Calculated properties

When tetragonal Sr4AsBiO (I4mm) (using the Sr4SbBiO cell parameters) is calculated with DFT-PBEsol, the calculated band gap is 1.0 eV. When orthorhombic Co2LuLaSi2 (Imma) is calculated with HISS (remark: doubtful), the calculated band gap is 0.3 eV. We ran r2SCAN+SOC on orthorhombic NiGe (Pnma) (+0.8% (010) biaxial strain) and found that its calculated band gap is 0.0 eV. When tetragonal In2MgGeN4 (I-42m) (using the MgIn2SnN4 cell parameters) is calculated with DFT-HSE06, the calculated band gap is 1.5 eV. When TaAu3 (P-6m2) is calculated with DFT-HSE06, the calculated band gap is 0.0 eV. When tetragonal Al2PtNb (P4/mmm) (+1.5% axial strain in the [001] direction) is calculated with DFT (LDA), the calculated band gap is 0.0 eV. When rhombohedral ordered AlAs0.8Sb0.2 (R3m) (using the Ga5As4Sb cell parameters) is calculated with DFT-r2SCAN, the calculated band gap is 0.9 eV. We ran evGW0@r2SCAN on BeHg3S4 (I-42m) (-0.5% biaxial strain in the (001) plane) and found that its calculated band gap is 1.4 eV. When monoclinic AlGaZnS2O2 (C2) (+1% (001) biaxial strain) is calculated with rSCAN, the calculated band gap is 1.8 eV. When monoclinic Bi6In3CaSr2 (C2/m) (under +4.5% shear between [001] and [010]) is calculated with DFT-HSE06, the calculated band gap is 0.0 eV. We ran DFT-HSE06 on L12 Pt3Co and found that its calculated band gap is 0.0 eV. We ran DFT-HSE06 on cubic Hf4N (Pm-3m) (-2.25% axial strain in the [001] direction) and found that its calculated band gap is 0.0 eV. We ran DFT-PBEsol on epsilon-Co3N (-2.25% (11-20) biaxial strain) and found that its calculated band gap is 0.0 eV. When rhombohedral Pt5W (R32) is calculated with DFT-HSE06, the calculated band gap is 0.0 eV. We ran HISS on HfVSi2O7 (C2) (at 1.5 GPa) and found that its calculated band gap is 4.4 eV. When rock-salt AlN (+0.8% axial strain in the [111] direction) is calculated with TASK, the calculated band gap is 6.5 eV. In the lab, unstrained AlN (2H wurtzite, P63mc) shows a band gap of 6.3 eV (direct). When cubic ordered CsCl0.25Br0.75 (Pm-3m) is calculated with DFT-r2SCAN, the calculated band gap is 5.0 eV. When cubic ZnCuYCa (F-43m) is calculated with WC, the calculated band gap is 0.0 eV. When trigonal Al2In4PN5 (P3m1) is calculated with DFT-HSE06, the calculated band gap is 0.0 eV. We ran TM on Au3TaSSe3 (R3m) (on the lattice of Ag3TaSSe3) and found that its calculated band gap is 0.4 eV. We ran sX-LDA on rhombohedral PbIn2CaBr6 (R3) (+3% strain along [0001], no Poisson relaxation) and found that its calculated band gap is 3.4 eV. When rhombohedral Ga7As6Sb (R3m) is calculated with r2SCAN50+SOC, the calculated band gap is 2.4 eV. When tetragonal ordered In0.8Al0.2As (I-4m2) (using the In4AlP5 cell parameters) is calculated with LC-ωPBE, the calculated band gap is 5.8 eV. We ran DFT (LDA) on monoclinic Al3GaPAs3 (Pm) and found that its calculated band gap is 1.2 eV.